Computed values

| Formula | Space group | System | Functional | Remark | Result |
|---|---|---|---|---|---|
| monoclinic hafnium dioxide | P2_1/c | Co(i), total magnetization (μB): 2 for q = +1, 1 for q = 0, metastable minimum for q = 0 | DD-r2SCAN | - | (0/+) defect level above the top of the valence band 5.39 eV; (0/+) defect level below the bottom of the conduction band 1.19 eV |
| wurtzite aluminium nitride | - | Ge(Al), spin-polarized, total moment 0 μB at charge state +1 and 1 μB at charge state 0 | DD-r2SCAN | one charge is never the lowest (negative U) | (0/+) defect level above the top of the valence band 5.79 eV; (0/+) defect level below the bottom of the conduction band 0.86 eV |
| α-trisilicon tetranitride | - | S(N), 6c site, 3-fold coordinated by silicon, average site–Si distance 1.73 Å | DD-RSH-CAM | a charge may not be stable; the carriers may be the host's own; this method missed its lab check | (4−/3−) defect level above the top of the valence band 7.06 eV; (4−/3−) defect level below the bottom of the conduction band 0.19 eV |
| S-substitutional Sn in freestanding ML 1T-HfS2 | - | - | rev-vdW-DF2 | depends on the cell's size; such values missed their lab check | (0/+) defect level above the top of the valence band 1.02 eV; (0/+) defect level below the bottom of the conduction band 0.20 eV; position of the +1/0 defect transition level relative to E_vac -5.50 eV |
| O-site N in amorphous In-Ga mixed oxide ([In]:[Ga] = 2:1) | - | parent site O, CN = 3: Ga (1.83 Å), In (2.03 Å), In (2.11 Å) | DFT-HSE06 | a learned potential made the glass; not checked against measurements, and a related check on crystals missed; one site in one model | (−/+) defect level above the top of the valence band 2.07 eV |
| alpha-Ga2O3 | R-3c | interstitial Fe | DFT-HSE06 | a lower state may be missing; less sure for a partly filled d or f shell; the host's gap may be too narrow; this method missed its lab check | (3+/4+) defect level above the top of the valence band 0.89 eV; (3+/4+) defect level below the bottom of the conduction band 3.74 eV; (2+/3+) defect level above the top of the valence band 2.06 eV; (2+/3+) defect level below the bottom of the conduction band 2.58 eV; (+/2+) defect level above the top of the valence band 4.47 eV; (+/2+) defect level below the bottom of the conduction band 0.17 eV |
| vacancy of Sn beside a vacancy of S in free-standing monolayer 1T-SnS2 | - | - | DFT-HSE06 | one charge is never the lowest in HSE06 (negative U); such values missed their lab check | (−/0) defect level above the top of the valence band 2.59 eV; (−/0) defect level below the bottom of the conduction band -0.07 eV; position of the 0/-1 defect transition level relative to E_vac -4.85 eV |
| ferroelectric lithium metatantalate | - | F(O) | r2SCAN with HSE06 band edges + a polaron self-interaction correction | the host's gap is unsure; this method missed its lab check | (0/+) defect level above the top of the valence band 4.92 eV; (0/+) defect level below the bottom of the conduction band 0.52 eV |
| ZrO2 | P42/nmc | interstitial Ru | G0W0 from r2SCAN + r2SCAN relaxation energies | a lower state may be missing; less sure for a partly filled d or f shell; an unsure finite-size correction; the host's gap may be too narrow; not converged with the cell's size; not checked against measurements | (3+/4+) defect level above the top of the valence band 1.79 eV |
| Si2ON2 | Cmc21 | Sr on Si's site | DFT-HSE06 | the host's gap may be too narrow | (−/2+) defect level above the top of the valence band 1.33 eV; (−/2+) defect level below the bottom of the conduction band 5.26 eV; (2−/−) defect level above the top of the valence band 2.87 eV; (2−/−) defect level below the bottom of the conduction band 3.73 eV |
| wurtzite gallium(III) nitride | P6_3mc | V(Ga)–H(i) pair, spin-polarized, total moment 1 μB at charge state +1 and 2 μB at charge state 0 | DFT-HSE06 | the spin is unsure; may be a broken-symmetry spin state | (0/+) defect level above the top of the valence band 0.67 eV; (0/+) defect level below the bottom of the conduction band 2.54 eV |
| O_i in low-density a-InGaZnO4 (ρ = 5.53 g/cm³) | - | site forming a peroxide in charge state 0, one O bonded to Zn (2.09 Å) and In (2.12 Å), the other to Zn (2.14 Å) and In (2.15 Å) | DFT-r2SCAN | a learned potential made the glass; not checked against measurements, and a related check on crystals missed; one site in one model | (2−/0) defect level above the top of the valence band 0.10 eV |
| cubic BAs | F-43m | interstitial Ti | DFT-HSE06 | a lower state may be missing; less sure for a partly filled d or f shell; this method missed its lab check | (0/+) defect level above the top of the valence band 1.30 eV; (0/+) defect level below the bottom of the conduction band 0.53 eV; (−/0) defect level above the top of the valence band 1.67 eV; (−/0) defect level below the bottom of the conduction band 0.16 eV |
| Se-substitutional P in freestanding ML 1T-HfSe2 | - | - | r2SCAN+rVV10+SOC | a shallow level, mostly set by the cell's size; depends on the cell's size; one charge is never the lowest in HSE06 (negative U); such values missed their lab check | (−/0) defect level above the top of the valence band 0.19 eV; (−/0) defect level below the bottom of the conduction band 0.59 eV; position of the 0/-1 defect transition level relative to E_vac -5.53 eV |
| diamond cubic elemental silicon | - | Al(Si)–B(Si) pair, ground-state structure at each charge state q | DFT-r2SCAN | the pair may not be bound | (2−/−) defect level above the top of the valence band 0.32 eV; dε(-1/-2)/dP, referenced to the VBM -5 meV/GPa; pressure coefficient of E_C − ε(-1/-2) -13 meV/GPa |
| Ir atom inserted into amorphous Si3N4 | - | lowest-energy site per supercell, averaged over supercells | r2SCAN+rVV10 on r2SCAN geometries | not checked against measurements; a learned potential made the glass; the guest binds to a flaw of the glass in some cells; charge or spin leaves the guest in some cells; an electronic state is unsure; inside a band | (2+/3+) defect level above the top of the valence band -0.04 eV |
| Pt interstitial inside the layer of free-standing monolayer 2H-MoS2 | - | - | r2SCAN+rVV10+SOC | the same atoms are lower as another defect; such values missed their lab check | (+/2+) defect level above the top of the valence band -0.27 eV; (+/2+) defect level below the bottom of the conduction band 2.00 eV; position of the +2/+1 defect transition level relative to E_vac -6.39 eV; (0/+) defect level above the top of the valence band 0.75 eV; (0/+) defect level below the bottom of the conduction band 0.98 eV; position of the +1/0 defect transition level relative to E_vac -5.38 eV |
| zinc-blende InP | F-43m | Pt on In's site | G0W0 from r2SCAN + r2SCAN+rVV10 relaxation energies | spin-orbit coupling matters here, and is left out; less sure for a partly filled d or f shell; not converged with the cell's size; not checked against measurements | (0/+) defect level above the top of the valence band 0.45 eV |
| ordered Ga0.125Al0.875N | Cm | As(N), ordered alloy, lattice site 2a, coordination shell Al ×3, Ga ×1 at avg. 1.91 Å | DFT-HSE06 | a charge may not be stable; an unsure finite-size correction; the host's gap may be too narrow | (+/6+) defect level above the top of the valence band 0.29 eV; (+/6+) defect level below the bottom of the conduction band 4.94 eV |
| 4H-carborundum | P6_3mc | C(i), spin-polarized, total moment 1 μB at charge state -1 and 0 μB at charge state -2 | DD-r2SCAN | - | (2−/−) defect level above the top of the valence band 2.92 eV; (2−/−) defect level below the bottom of the conduction band 0.58 eV |
| C on B's site beside C on N's site in free-standing monolayer h-BN | - | - | r2SCAN+rVV10 | such values missed their lab check | (0/+) defect level above the top of the valence band -0.35 eV; position of the +1/0 defect transition level relative to E_vac -6.39 eV |
| cubic yttrium(III) oxide | - | C(O) | DD-RSH-CAM | the host's gap may be too wide | (2+/4+) defect level above the top of the valence band 3.76 eV; (2+/4+) defect level below the bottom of the conduction band 3.33 eV; (0/2+) defect level above the top of the valence band 4.22 eV; (0/2+) defect level below the bottom of the conduction band 2.86 eV; (−/0) defect level above the top of the valence band 4.60 eV; (−/0) defect level below the bottom of the conduction band 2.48 eV |
| In_Ga point defect in suspended monolayer GaS | - | - | r2SCAN+rVV10+SOC | such values missed their lab check | (−/0) defect level above the top of the valence band 3.19 eV; (−/0) defect level below the bottom of the conduction band -0.38 eV; position of the 0/-1 defect transition level relative to E_vac -3.30 eV |
| ordered PbZr0.5Ti0.5O3 | R3m | P(i) | DD-RSH-CAM | a lower state may be missing; the guest may have taken a host atom's site; this method missed its lab check | (3−/3+) defect level above the top of the valence band 3.26 eV; (3−/3+) defect level below the bottom of the conduction band 1.12 eV |